DFT results

## Ba₂Al₂O₅ (C2/m, #12)
PBEsol results
elastic Debye temperature: 462.9 K

## SrCa₂Cd₃O₆ (C2/m, #12)
PBEsol results
shear modulus (Hill average): 57.03 GPa
Young's modulus (Hill average): 147.9 GPa
highest zone-centre vibration of the computed cell: 460.7 cm⁻¹
energy of mixing from SrCa5O6 and SrCd5O6 in the C2/m structure: -11.54 meV/atom
Poisson's ratio (Hill average): 0.297
longitudinal speed of sound in a polycrystal: 5.697 km/s

## Ti2NbV2Fe (C2/m), -1.5% biaxial strain in the (100) plane
PET-OMat-S (machine-learned potential) results
lowest optical phonon at the zone centre (negative if imaginary): 111.2 cm⁻¹

## MgHfRuRh (F-43m)
HSE06 results
remark: without LO-TO splitting
top optical phonon: 305 cm⁻¹